Computed values

formula; case; method; remark; result
Si(001)-(2×1):H surface with SB steps of the rebonded type, bare only at the reaction site; "reaction AsH2* + H* → AsH* + H2(g) (elimination from an adsorbed fragment; the group's H leaves with the other site's H) at two neighbouring rebonded atoms at a step's foot (Si-AsH2 and Si-H), periodic surface cell, 4.73 nm²"; rev-vdW-DF2//r2SCAN+rVV10; "not checked against measurements; its electronic state is in doubt; the path's product lies well above the lowest"; "reaction energy to the separated products 2.00 eV; E_des of the gaseous product 0.04 eV"
hydroxylated m-HfO2(-111) (2.3 terminal OH nm⁻², 2.3 bridging OH nm⁻²); "reaction O-Hf(C5H5)(NMe2)2* + OH → O-Hf(C5H5)(NMe2)(OH)* + NMe2 (ligand's substitution by a radical; following O-H* + HfCp(NMe2)3 → O-Hf(C5H5)(NMe2)2* + HNMe2; the grafted Hf is bonded to two O of the surface), periodic surface cell, 1.31 nm²"; RPBE//r2SCAN+rVV10; not checked against measurements; net reaction energy including product desorption, from separated reactants to separated products -2.93 eV
the reaction SiHOC(CH3)(CHC(CH3)(O))* → acac* + SiH* on Si-terminated CoSi2(111); acac: acetylacetonate; r2SCAN+rVV10//rev-vdW-DF2; not checked against measurements; energy of reaction with all species adsorbed separately 0.33 eV
Zn(C2H5)2F* + MoOF3* → MoO(C2H5)F3* + Zn(C2H5)F* on Mo(110); -; RPBE//rev-vdW-DF2; "this method puts whole depositions too far uphill; a bond is so stretched that an adsorbate may be little more than its pieces"; energy of reaction with all species adsorbed separately 0.44 eV
Ni(CH2CHCH2)* dissociation to Ni* + CH2CHCH2* over Al/Ni-terminated NiAl(110); -; optB88-vdW//rev-vdW-DF2; this method puts whole depositions too far uphill; energy of reaction with all species adsorbed separately 0.86 eV
TiN(111) ending in a complete oxygen layer at the would-be nitrogen sites, with every third O atom bonded to H; reaction OH* + Hacac → acac* + H2O (Hacac = acetylacetone (enol)), simulation cell cross-section 0.93 nm²; rev-vdW-DF2//r2SCAN+rVV10; not checked against measurements; "E(adsorbed products) − E(separated reactants) 0.07 eV; net reaction energy with reactants and products at infinite separation 0.85 eV; product desorption energy 0.77 eV"
the reaction Al(CH3)2Cl* + CuI* → Al(CH3)2ClI* + Cu* on Al-terminated θ-CuAl2(001); -; RPBE//rev-vdW-DF2; "this method puts whole depositions too far uphill; the surface itself rearranges"; energy of reaction with all species adsorbed separately 0.36 eV
splitting of surface-bound Ta(NH2)F into surface-bound TaF and NH2 on the nitrogen-terminated (10-11) face of the epsilon phase of TaN; -; r2SCAN+rVV10//rev-vdW-DF2; this method puts whole depositions too far uphill; energy of reaction with all species adsorbed separately -0.05 eV
Ti(CH3)Cl(ads) → TiCl(ads) + CH3(ads) on C49-TiSi2(021) (Si termination, a < c < b); -; r2SCAN+rVV10//rev-vdW-DF2; this method puts whole depositions too far uphill; energy of reaction with all species adsorbed separately -0.81 eV
a-Al2O3 with an OH site density of 7.2 sites/nm²; "reaction [C4H9O3P]H* + MoCl5 → [C4H9O3P]MoCl4* + HCl at a full inhibitor layer of butylphosphonic acid (bound by BuPO3H2 + OH* → PC4H10O3* + H2O; 5.4 per nm²), less one molecule per cell,, simulation cell cross-section 1.11 nm²"; HSE06-D3(BJ)//r2SCAN+rVV10; "not checked against measurements; a chelated product may be lower; one patch of a glass that a learned potential made; the reference layer relaxed to a lower form; the slab has a lower form"; net reaction energy with reactants and products at infinite separation -0.72 eV
HCO* → CH* + O* on the Si-terminated tetragonal MoSi2(112) surface; -; RPBE//rev-vdW-DF2; "not checked against measurements; the surface itself rearranges"; energy of reaction with all species adsorbed separately -1.24 eV
bare W(110); "reaction Ta(NMe2)5 → Ta(NMe2)4* + NMe2* (Ta(NMe2)5 = pentakis(dimethylamido)tantalum) at a full inhibitor layer of (dimethylamino)trimethylsilane (bound by SiMe3(NMe2) → SiC5H14N* + ½ H2; 2.0 per nm²), less one molecule per cell,, 1.48 nm² cell"; rev-vdW-DF2//r2SCAN+rVV10; "not checked against measurements; a product has no bond to the surface, and might desorb"; E(adsorbed products) − E(separated reactants) -0.90 eV
surface reaction CO2_ads → CO_ads + O_ads on Al3Sc(111), Al/Sc termination; -; optB88-vdW//rev-vdW-DF2; not checked against measurements; energy of reaction with all species adsorbed separately -1.43 eV
a-SiO2 with an OH site density of 4.1 sites/nm²; "reaction O-[C4H12NSi]* + Hf(MeCp)2Me2 → O-Hf(MeCp)2Me* + [C4H12NSi]Me (Hf(MeCp)2Me2 = dimethylbis(methylcyclopentadienyl)hafnium) at a full inhibitor layer of bis(dimethylamino)dimethylsilane (bound by SiMe2(NMe2)2 + H* → SiC4H12N* + C2H7N; 2.1 per nm²), less one molecule per cell,, simulation cell cross-section 1.45 nm²"; r2SCAN+rVV10; "not checked against measurements; one patch of a glass that a learned potential made; the reference layer relaxed to a lower form; the slab has a lower form"; "E(adsorbed products) − E(separated reactants) 0.18 eV; net reaction energy with reactants and products at infinite separation -0.38 eV"
dissociation of adsorbed SiFI2 into adsorbed SiI2 and F on the Ni/Si-terminated NiSi(111) surface; -; RPBE//rev-vdW-DF2; "not checked against measurements; the surface itself rearranges; a bond is so stretched that an adsorbate may be little more than its pieces"; energy of reaction with all species adsorbed separately -0.61 eV
cyclo[CH(O)CHCH2CH2CHCH]* → chd* + O* on Ir(111); chd: 1,3-cyclohexadiene; optB88-vdW//rev-vdW-DF2; not checked against measurements; energy of reaction with all species adsorbed separately -0.52 eV